Computed values

C$_3$H$_5$N$_3$O$_8$ [#36], ε$_{biax}$ = -1.5% in the (001) plane | r2SCAN+rVV10 (remark: doubtful) | directional harmonic mean hole mass ⟨1/m$_h$*⟩⁻¹: 4.923 m_0
PbPdSe$_2$O$_6$ [#15] | r2SCAN | directional harmonic mean hole mass ⟨1/m$_h$*⟩⁻¹: 1.605 m_0
Pb$_2$Cd$_2$SSe$_3$ [#8], under an applied pressure of 1.5 GPa | GLLB-SC | directional harmonic mean hole mass ⟨1/m$_h$*⟩⁻¹: 0.516 m_0
C$_{26}$H$_{16}$O$_2$ [#14], +3% biaxial strain in (010), no Poisson relaxation | r2SCAN+D3(BJ) | directional harmonic mean hole mass ⟨1/m$_h$*⟩⁻¹: 2.325 m_0
CdZnS$_2$ [#156], ε$_{biax}$ = +1% in the (0001) plane | LDA | directional harmonic mean hole mass ⟨1/m$_h$*⟩⁻¹: 0.427 m_0 | strain energy per atom: 1.510 meV atom⁻¹ | mean in-plane stress (negative in compression): 1.122 GPa
rhombohedral potassium metaniobate | LDA (remark: doubtful) | directional harmonic mean hole mass ⟨1/m$_h$*⟩⁻¹: 1.418 m_0
r-boron nitride, under an applied pressure of 1.5 GPa | HSE06 (remark: doubtful) | directional harmonic mean hole mass ⟨1/m$_h$*⟩⁻¹: 0.867 m_0
Sr$_2$Sc$_2$O$_5$ [#123], uniaxial strain ε = -2% along [100] | HSE06 (remark: doubtful) | directional harmonic mean hole mass ⟨1/m$_h$*⟩⁻¹: 1.124 m_0
Ba$_2$ScBiHf$_2$O$_9$ [#65] | optB88-vdW (remark: doubtful) | directional harmonic mean hole mass ⟨1/m$_h$*⟩⁻¹: 1.623 m_0
eriochalcite (H$_4$CuO$_2$Cl$_2$), under an applied pressure of 2.5 GPa | TASK (remark: doubtful) | directional harmonic mean hole mass ⟨1/m$_h$*⟩⁻¹: 3.485 m_0
alpha-perfluoromethane, under an applied pressure of 0.5 GPa | r2SCAN+D3(BJ) (remark: doubtful: two programs disagree under rVV10) | directional harmonic mean hole mass ⟨1/m$_h$*⟩⁻¹: 7.525 m_0
K$_2$Ba$_2$SbBi [#99] | PBEsol (remark: doubtful) | directional harmonic mean hole mass ⟨1/m$_h$*⟩⁻¹: 0.912 m_0
Ba$_5$Bi$_2$OSe [#123], cell parameters taken from Ba$_5$Bi$_2$OTe | TASK | directional harmonic mean hole mass ⟨1/m$_h$*⟩⁻¹: 0.342 m_0
Mg$_3$S$_2$Se [#115] | GLLB-SC (remark: doubtful) | directional harmonic mean hole mass ⟨1/m$_h$*⟩⁻¹: 1.265 m_0
CuHgInTe$_3$ [#8] | TASK (remark: doubtful: the gap is so narrow that the bands may be inverted) | directional harmonic mean hole mass ⟨1/m$_h$*⟩⁻¹: 0.130 m_0
15R-carborundum [#160], under +2.25% shear between [11$\bar{2}$0] and [1$\bar{1}$00] | r2SCAN | directional harmonic mean hole mass ⟨1/m$_h$*⟩⁻¹: 0.661 m_0 | strain energy per atom: 3.410 meV atom⁻¹ | τ: 4.703 GPa [measured: unstrained SiC (phase not stated): hole mass = 1 m_e (mean value)]